Calculations on a substitutionally disordered alloy of Mo₀.₈₉₇W₀.₁₀₃S₂ (R3m) with HSE06 hybrid DFT yield a calculated band gap Eg of 1.44 eV.
With HSE06 hybrid DFT, we obtain for a random alloy of ZrSe2.25S0.75 (P21/m) a calculated band gap Eg of 1.31 eV.